First-principles data

Calculations on slip by 1/6[11-2] on the (111) plane in PtCu3 in Pm-3m (interplanar spacing 2.13 Å at the slip plane) with PBEsol on r2SCAN geometries (remark: not checked against measurements) yield a γ_usf with in-plane atomic positions held fixed and relaxation along the plane normal of 197 mJ/m² and a generalized stacking fault energy (GSFE) at the end of the slip path, relaxed only normal to the fault plane of 129 mJ/m².

Calculations on slip by [100] on (010) in HfSi2 in Cmcm (between atomic planes 1.55 Å apart, axes c < a < b) with PBEsol on r2SCAN geometries (remark: not checked against measurements) yield a γ_usf with in-plane atomic positions held fixed and relaxation along the plane normal of 1982 mJ/m².

With r2SCAN meta-GGA, we obtain for slip by 1/2[1-10] on the (111) plane in BAs in F-43m (shuffle set, p = 2×10²⁰ cm⁻³) (remark: not checked against measurements) a γ_usf with in-plane atomic positions held fixed and relaxation along the plane normal of 3112 mJ/m², a u_max/u_slip on the γ-line, with relaxation only perpendicular to the slip plane of 0.5 and a peak restoring shear stress from the GSFE curve, normal-only relaxation of 32.19 GPa.

With PBEsol on r2SCAN geometries, we obtain for slip by 1/2[1-10] on the (111) plane in BeTe in F-43m (glide-set slip) (remark: not checked against measurements) a γ_usf with in-plane atomic positions held fixed and relaxation along the plane normal of 2772 mJ/m².

With HSE06 on r2SCAN geometries, we obtain for slip by 1/2[1-10] on the (111) plane in PbTe in Fm-3m (remark: not checked against measurements; the crystal is soft or unstable, so it depends on the cell's height) an unstable SFE with both in-plane and out-of-plane relaxation of 261 mJ/m².

With LDA on r2SCAN geometries, we obtain for slip by 1/2[1-10] on the (111) plane in GaP in F-43m (shuffle set, p = 2×10²⁰ cm⁻³) (remark: not checked against measurements) an unstable SFE with both in-plane and out-of-plane relaxation of 1309 mJ/m².

Calculations on slip by 1/2[1-10] on (111) in ZnTe in F-43m (in the shuffle set, with 2×10²⁰ free electrons per cm³) with LDA on r2SCAN geometries (remark: not checked against measurements) yield a γ_usf with in-plane atomic positions held fixed and relaxation along the plane normal of 720 mJ/m².

Calculations on glide by [010] on the (101) slip plane of PdSi in Pnma (slip between adjacent atomic layers 1.55 Å apart, cell setting with b < a < c) with LDA on r2SCAN geometries (remark: not checked against measurements) yield a γ_usf with in-plane atomic positions held fixed and relaxation along the plane normal of 1162 mJ/m².

With PBEsol on r2SCAN geometries, we obtain for glide by [0001] on the (10-10) slip plane of Si in P63/mmc (interplanar spacing 2.21 Å at the slip plane) (remark: not checked against measurements) a γ_usf with in-plane atomic positions held fixed and relaxation along the plane normal of 1211 mJ/m².

With PBEsol on r2SCAN geometries, we obtain for slip by 1/2[1-10] on the (111) plane in TiPt3 in Pm-3m (interplanar spacing 2.26 Å at the slip plane) (remark: not checked against measurements) a γ_usf with in-plane atomic positions held fixed and relaxation along the plane normal of 850 mJ/m² and a generalized stacking fault energy (GSFE) at the end of the slip path, relaxed only normal to the fault plane of 372 mJ/m².

Calculations on slip by 1/3[-1100] on the (0001) plane in SiC in P63mc (4H polytype, glide-set plane, electron-doped to a carrier density of 2×10²⁰ cm⁻³) with PBEsol on r2SCAN geometries (remark: not checked against measurements) yield a γ_usf with in-plane atomic positions held fixed and relaxation along the plane normal of 2985 mJ/m² and a generalized stacking fault energy (GSFE) at the end of the slip path, relaxed only normal to the fault plane of 1.6 mJ/m².

With r2SCAN meta-GGA, we obtain for slip by 1/3[2-1-10] on the (0001) plane in InAs in P63mc (shuffle-set slip) (remark: not checked against measurements) an unstable SFE with both in-plane and out-of-plane relaxation of 787 mJ/m² and a normalised shear displacement at the peak of the γ-line, relaxed laterally and along the normal of 0.5.

With PBEsol on r2SCAN geometries, we obtain for glide by [001] on the (110) slip plane of AlRu in Pm-3m (remark: not checked against measurements) a γ_usf with in-plane atomic positions held fixed and relaxation along the plane normal of 1235 mJ/m².

Calculations on slip by 1/6[11-2] on (111) in Ge in Fd-3m (in the glide set, under 2% compressive biaxial strain in the plane) with LDA on r2SCAN geometries (remark: not checked against measurements) yield a γ_usf with in-plane atomic positions held fixed and relaxation along the plane normal of 1608 mJ/m² and a generalized stacking fault energy (GSFE) at the end of the slip path, relaxed only normal to the fault plane of 54.5 mJ/m².

Calculations on slip by 1/3[-12-10] on (10-11) in Cd in P63/mmc with PBEsol on r2SCAN geometries (remark: not checked against measurements) yield an unstable SFE with both in-plane and out-of-plane relaxation of 312 mJ/m².

Calculations on slip by 1/2[1-10] on the (111) plane in AlN in F-43m (glide-set slip) with LDA on r2SCAN geometries (remark: not checked against measurements) yield a γ_usf with in-plane atomic positions held fixed and relaxation along the plane normal of 8527 mJ/m².

With PBEsol on r2SCAN geometries, we obtain for slip by 1/3[-12-10] on (10-11) in Mg in P63/mmc (remark: not checked against measurements) a γ_usf with in-plane atomic positions held fixed and relaxation along the plane normal of 333 mJ/m².

Calculations on slip by 1/3[1-100] on the (0001) plane in Ru in P63/mmc (ε_xx = ε_yy = +2%, with x and y in the plane) with PBEsol on r2SCAN geometries (remark: not checked against measurements) yield a γ_usf with in-plane atomic positions held fixed and relaxation along the plane normal of 1062 mJ/m² and a generalized stacking fault energy (GSFE) at the end of the slip path, relaxed only normal to the fault plane of 727 mJ/m².

With PBEsol on r2SCAN geometries, we obtain for slip by 1/3[-12-10] on the (10-10) plane in GaN in P63mc (interplanar spacing at the slip plane 1.83 Å, 2% biaxial compressive strain in the slip plane) (remark: not checked against measurements) a γ_usf with in-plane atomic positions held fixed and relaxation along the plane normal of 2192 mJ/m².

Calculations on glide by [100] on the (011) slip plane of WSi2 in I4/mmm (glide-plane interlayer distance 0.97 Å, biaxially stretched by 2% parallel to the slip plane) with PBEsol on r2SCAN geometries (remark: not checked against measurements) yield a γ_usf with in-plane atomic positions held fixed and relaxation along the plane normal of 1994 mJ/m².

Calculations on glide by [1-10] on the (001) slip plane of NbAs in I41md (interplanar spacing 1.97 Å at the slip plane) with r2SCAN meta-GGA (remark: not checked against measurements) yield an unstable SFE with both in-plane and out-of-plane relaxation of 1496 mJ/m² and a normalised shear displacement at the peak of the γ-line, relaxed laterally and along the normal of 0.25.

With r2SCAN meta-GGA, we obtain for slip by 1/2[110] on the (001) plane in HfC in Fm-3m (remark: not checked against measurements) a γ_usf with in-plane atomic positions held fixed and relaxation along the plane normal of 3230 mJ/m², a u_max/u_slip on the γ-line, with relaxation only perpendicular to the slip plane of 0.5 and a peak restoring shear stress from the GSFE curve, normal-only relaxation of 30.80 GPa.

Calculations on slip by 1/2[1-10] on the (110) plane in CoSi2 in Fm-3m (interplanar spacing 1.88 Å at the slip plane) with r2SCAN meta-GGA (remark: not checked against measurements) yield an unstable SFE with both in-plane and out-of-plane relaxation of 1248 mJ/m² and a normalised shear displacement at the peak of the γ-line, relaxed laterally and along the normal of 0.5.

Calculations on glide by [001] on the (100) slip plane of AlIr in Pm-3m with RPBE on r2SCAN geometries (remark: not checked against measurements) yield a γ_usf with in-plane atomic positions held fixed and relaxation along the plane normal of 1285 mJ/m².

With RPBE on r2SCAN geometries, we obtain for slip by [100] on (010) in PtSi in Pnma (between atomic planes 1.80 Å apart, axes b < a < c) (remark: not checked against measurements) a γ_usf with in-plane atomic positions held fixed and relaxation along the plane normal of 1569 mJ/m².

With r2SCAN meta-GGA, we obtain for slip by 1/3[-12-10] on the (10-11) plane in Os in P63/mmc (remark: not checked against measurements) an unstable SFE with both in-plane and out-of-plane relaxation of 1944 mJ/m² and a normalised shear displacement at the peak of the γ-line, relaxed laterally and along the normal of 0.46.

With HSE06 on r2SCAN geometries, we obtain for slip by 1/3[1-100] on the (0001) plane in GaAs in P63mc (glide-set slip) (remark: not checked against measurements) a γ_usf with in-plane atomic positions held fixed and relaxation along the plane normal of 1326 mJ/m² and a generalized stacking fault energy (GSFE) at the end of the slip path, relaxed only normal to the fault plane of -31.2 mJ/m².

With PBEsol on r2SCAN geometries, we obtain for slip by 1/2[110] on the (001) plane in CdTe in F-43m (interplanar spacing 1.64 Å at the slip plane) (remark: not checked against measurements) a γ_usf with in-plane atomic positions held fixed and relaxation along the plane normal of 961 mJ/m².

With LDA on r2SCAN geometries, we obtain for slip by 1/2[110] on (001) in PtAl2 in Fm-3m (between atomic planes 1.48 Å apart) (remark: not checked against measurements) a γ_usf with in-plane atomic positions held fixed and relaxation along the plane normal of 2104 mJ/m².

With LDA on r2SCAN geometries, we obtain for glide by [010] on the (001) slip plane of NiGe in Pnma (slip between adjacent atomic layers 1.00 Å apart, cell setting with b < a < c) (remark: not checked against measurements) an unstable SFE with both in-plane and out-of-plane relaxation of 1239 mJ/m².

Calculations on slip by 1/6[11-2] on the (111) plane in AlSb in F-43m (glide set, 3% tensile strain normal to the slip plane, including the work done against the constant normal stress) with HSE06 on r2SCAN geometries (remark: not checked against measurements) yield a γ_usf with in-plane atomic positions held fixed and relaxation along the plane normal of 1059 mJ/m² and a generalized stacking fault energy (GSFE) at the end of the slip path, relaxed only normal to the fault plane of 23.7 mJ/m².

Calculations on slip by 1/2[1-10] on the (111) plane in TaIr3 in Pm-3m (interplanar spacing 2.25 Å at the slip plane) with PBEsol on r2SCAN geometries (remark: not checked against measurements) yield a γ_usf with in-plane atomic positions held fixed and relaxation along the plane normal of 1861 mJ/m² and a generalized stacking fault energy (GSFE) at the end of the slip path, relaxed only normal to the fault plane of 875 mJ/m².